Simulation summary

## tetragonal KN₃ (I4/mcm)
DFT (r2SCAN) results
calculated band gap: 4.7 eV

## Rb₃AgAu₂Bi₂ (C2/m)
hybrid DFT (HSE06) results
calculated band gap: 1.3 eV

## EuOs₃Si₃ (I4/mmm)
DFT (r2SCAN) results
calculated band gap: 0.0 eV

## KFe₂SbO₅ (C2/c)
r2SCAN+U results
calculated band gap: 2.9 eV